Q: What does PET-OMAD-S+D3(BJ) (machine-learned potential) give for MoSSe (P-3m1, no. 164)?
A: The G_H is 45.06 GPa, the E_Hill is 112.9 GPa, the C11 is 223.7 GPa, the C12 is 65.17 GPa, the C13 is 28.49 GPa and the C33 is 83.78 GPa.

Q: What does PBE give for HgO6SeW (P-42_1m, no. 113) (remark: doubtful: it includes the strain energy of another functional's geometry)?
A: The heat of formation is -1.16 eV atom⁻¹.

Task: estimate the PBE result for GaIn3PSb3 (Pmm2, no. 25).
Answer: unit-cell edge length a 4.488 Å, unit-cell parameter b 4.519 Å, unit cell dimension c 12.71 Å, ρ_calc 5.222 g cm⁻³, nearest-neighbor distance averaged over all atoms 2.723 Å and minimum distance from In to its nearest neighbors 2.654 Å

Q: What does SevenNet-l3i5 (machine-learned potential) give for CHf2In MAX phase (P6_3/mmc, no. 194)?
A: The atomic volume is 17.9 Å³/atom.

Task: estimate the PBEsol result for MoWAl2N4 (P3m1) (-1.5% uniaxial strain along [0001]).
Answer: DOS near E_F (about ±0.4 eV) 0.590 states/eV per atom, strain energy 3.591 meV per atom and stress along the uniaxial loading direction (positive for tension) -6.355 GPa

Q: What does PBEsol give for Fe5PtNi4 (P4/mmm)?
A: The DOS near E_F (about ±0.2 eV) is 0.652 states/eV per atom, the spin polarization near E_F is -44.33 % and the maximum atom-resolved spin moment is 2.639 μB.

Task: estimate the LDA result for NbO8TaV2 (C2/m, no. 12) (+1.5% isotropic strain within the (100) plane).
Answer: atomic volume 10.7 Å³/atom

Task: estimate the PBEsol result for Mg4O8PbSi (F-43m, no. 216) (+3% isotropic strain within the (111) plane).
Answer: atomic volume 11.2 Å³/atom